First-principles data

crystal	case	functional	remark	result
GaAsP (P fraction 0.875)/AlP heterojunction, pseudomorphic on GaAs<sub>0.1875</sub>P<sub>0.8125</sub>(001)	-	HSE06+SOC	-	CBO (AlP relative to GaAs<sub>0.125</sub>P<sub>0.875</sub>) -0.586 eV; VBO (GaAs<sub>0.125</sub>P<sub>0.875</sub> relative to AlP) 0.698 eV; calculated bandgap of GaAs<sub>0.125</sub>P<sub>0.875</sub> 2.117 eV; calculated bandgap of AlP 2.229 eV
largely disordered BeIr deposited on ZrO<sub>2</sub>, with 2 O/nm² at the interface	-	r2SCAN with HSE06 band edges	a learned potential made the glass; doubtful	Schottky barrier to the valence band 3.432 eV
R32 Ni3S2(10-11) on P42/n Hf3Ge(100)	-	r2SCAN+rVV10	-	work of interfacial separation 3.74 J m-2; minimum atom–atom distance between film and substrate 2.42 angstrom; contact potential 1.19 eV
Se_P at the TiN(001)/InP(001) interface	1.43×10¹⁴ cm⁻²	HSE06	the reference site may not be converged; a lone dopant may differ; an idealized interface; the same calculation in r2SCAN failed its lab check on Si and Ge	dopant energy at the interface relative to that in bulk InP -1.37 eV
cubic BeTe(110)/cubic Si(110) heterojunction	-	r2SCAN+rVV10 with dielectric-dependent hybrid r2SCAN band edges	-	VBO (BeTe relative to Si) -0.50 eV
film of Cu(001) on YVO<sub>4</sub>(110)	-	r2SCAN+rVV10 with HSE06 band edges	-	Schottky barrier to the conduction band 0.35 eV
InAs0.875Sb0.125/In0.1875Al0.375Ga0.4375Sb on AlSb(001)	-	HSE06+SOC	-	CBO (In<sub>0.1875</sub>Al<sub>0.375</sub>Ga<sub>0.4375</sub>Sb relative to InAs<sub>0.875</sub>Sb<sub>0.125</sub>) 1.127 eV; VBO (InAs<sub>0.875</sub>Sb<sub>0.125</sub> relative to In<sub>0.1875</sub>Al<sub>0.375</sub>Ga<sub>0.4375</sub>Sb) -0.295 eV; calculated bandgap of InAs<sub>0.875</sub>Sb<sub>0.125</sub> 0.102 eV; calculated bandgap of In<sub>0.1875</sub>Al<sub>0.375</sub>Ga<sub>0.4375</sub>Sb 0.934 eV
tetragonal InGaAs<sub>2</sub>(100) [zincblende (110)]/cubic CuI(110) heterojunction	-	r2SCAN+rVV10	not checked against measurements	VBO (InGaAs<sub>2</sub> relative to CuI) -0.26 eV; CBO (InGaAs<sub>2</sub> relative to CuI) -1.55 eV
tetragonal MoO<sub>2</sub>(100)/orthorhombic BaTiO<sub>3</sub>(100) junction	-	r2SCAN+rVV10	-	minimum atom–atom distance between film and substrate 2.82 angstrom; interface dipole 2.95 eV
orthorhombic FeAl<sub>3</sub>Si<sub>2</sub>(001)/orthorhombic CaB<sub>2</sub>O<sub>4</sub>(101) junction	-	r2SCAN+rVV10	-	minimum atom–atom distance between film and substrate 1.80 angstrom; interface dipole 1.56 eV
InAlSb (In fraction 0.8125)/InAlSb (In fraction 0.625) heterojunction, pseudomorphic on In<sub>0.8125</sub>Al<sub>0.1875</sub>Sb(001)	-	HSE06+SOC	-	CBO (In<sub>0.625</sub>Al<sub>0.375</sub>Sb relative to In<sub>0.8125</sub>Al<sub>0.1875</sub>Sb) 0.186 eV; VBO (In<sub>0.8125</sub>Al<sub>0.1875</sub>Sb relative to In<sub>0.625</sub>Al<sub>0.375</sub>Sb) 0.035 eV; calculated bandgap of In<sub>0.8125</sub>Al<sub>0.1875</sub>Sb 0.423 eV; calculated bandgap of In<sub>0.625</sub>Al<sub>0.375</sub>Sb 0.644 eV
crystalline TaTiC<sub>2</sub> deposited on Al<sub>2</sub>O<sub>3</sub>	-	r2SCAN with HSE06 band edges	a learned potential made the glass; doubtful	Schottky barrier to the valence band 4.289 eV